(001)-oriented BaCaSn surface in Pnma, orthorhombic, top layer Ba, then Sn, from the bulk band edges; HSE06; ionization energy 2.50 eV
NH4BePO4 in Pna21, (110) surface, ending in half a plane of O over 2 H, from the bulk band edges; r2SCAN; ionization energy 6.65 eV
(01-15)-oriented LuCuO2 surface in R-3m, rhombohedral, top layer a half-occupied layer of Cu, then LuO2, from the bulk band edges; r2SCAN; ionization energy 4.59 eV
(311)-oriented Ba2AlSbO6 surface in Fm-3m, cubic, top layer a half-occupied layer of Sb, then BaO3, from the bulk band edges; r2SCAN; ionization energy 5.37 eV
(001)-oriented BaRe2O8·H2O surface in P-1, triclinic, top layer 2 H, then 2 O, from the bulk band edges; HSE06; ionization energy 8.16 eV
(001)-oriented chalcopyrite MgGeSb2 surface, top layer a half-occupied layer of Sb, then MgGe, from the bulk band edges; r²SCAN+rVV10; ionization energy 4.87 eV
C6H12CaMnO12 in C2/c, (11-1) surface, ending in H (out of CaCH2O) over O, HO (out of H2O), H (out of H2O), CaCHO (out of CaCH2O) and HO, from the bulk band edges; r²SCAN+U+rVV10; ionization energy 5.83 eV
(10-10)-oriented ordered Mg0.5Zn0.5S surface in P3m1, trigonal, top layer MgS, then ZnS, from the bulk band edges; HSE06; ionization energy 6.43 eV
(11-20)-oriented Cu3NbSeS3 surface in R3m, rhombohedral, top layer a half-occupied layer of Cu2S2, then CuNbSeS, from the bulk band edges; r2SCAN; ionization energy 4.97 eV
(100)-oriented Tl2HgSnSe4 surface in I-42m, tetragonal, top layer 2 Se, then Tl2HgSn, from the bulk band edges; HSE06; ionization energy 5.48 eV
NaAuO2 in Cmcm, (100) surface, ending in NaAuO2 over NaAuO2, from the bulk band edges; HSE06; ionization energy 6.17 eV
(100)-oriented Ba2OTe surface in P4/nmm, tetragonal, top layer Ba2OTe, then Ba2OTe, from the bulk band edges; r²SCAN+rVV10; ionization energy 3.93 eV
(110)-oriented ordered Mg0.25Zn0.75S surface in P-43m, cubic, top layer Zn2S2, then MgZnS2, from the bulk band edges; r2SCAN; ionization energy 6.64 eV
VO3 in C2/m, (100) surface, ending in VO2 over O, from the bulk band edges; r²SCAN+rVV10; ionization energy 7.19 eV
(0001)-oriented BiB2O4F surface in P32, trigonal, top layer F, then O, from the bulk band edges; HSE06; ionization energy 7.88 eV
InS in Pnnm, (010) surface, ending in S over In, from the bulk band edges; r2SCAN; ionization energy 6.80 eV